Computed values

FrMnBr₃ (P6₃/mmc), (10-10)-oriented surface, 6.6 Å slab by r2SCAN (remark: not the ground state) -> net magnetic moment μ 1.0 μB/atom
Sr₂AgPdNi₇Au (P-6m2) by r2SCAN -> net magnetic moment μ 0.3 μB/atom
RuCo₃ (P-6m2) by optPBE-vdW -> net magnetic moment μ 1.0 μB/atom
Pt2Ni3 (I4/mmm), (110) surface, 3.8 Å film by r2SCAN -> net magnetic moment μ 0.7 μB/atom
FeCo₂Al₃ (P4/mmm), (110)-oriented surface, 4.0 Å slab by HSE06 -> net magnetic moment μ 1.0 μB/atom
L21 TiMn₂Ge, (110)-oriented surface, 8.2 Å slab by vdW-DF-cx (remark: doubtful) -> net magnetic moment μ 0.7 μB/atom
CaPuO₄ (R-3m), (11-20)-oriented surface, 7.7 Å slab by PBEsol -> net magnetic moment μ 0.3 μB/atom
Fe₂Co₃Ni₄ (C2/m), (100)-oriented surface, 10.0 Å slab by r2SCAN -> net magnetic moment μ 1.6 μB/atom
CeIr₂Sn₂ (P4/nmm) by PBEsol -> net magnetic moment μ 0.1 μB/atom
Rb₂MnF₅ (P4/mmm) by r2SCAN (remark: not the ground state) -> net magnetic moment μ 0.5 μB/atom
PdNi₄ (C2/m), (100)-oriented surface, 7.2 Å slab by r2SCAN -> net magnetic moment μ 0.7 μB/atom
HfMnIr₂ (Fm-3m) by v2-sregTM -> net magnetic moment μ 1.2 μB/atom
Mg₂Sc₃Ni₂ (Cmmm), (110)-oriented surface, 7.2 Å slab by r2SCAN -> net magnetic moment μ 0.1 μB/atom
NbCr2Se2S4 (Cm) by HSE06 -> net magnetic moment μ 0.6 μB/atom
BaGdO₂ (R-3m), (11-20)-oriented surface, 3.5 Å slab by HSE06 -> net magnetic moment μ 2.0 μB/atom
A15 iron, (001)-oriented surface, 11.6 Å slab by BEEF-vdW -> net magnetic moment μ 2.6 μB/atom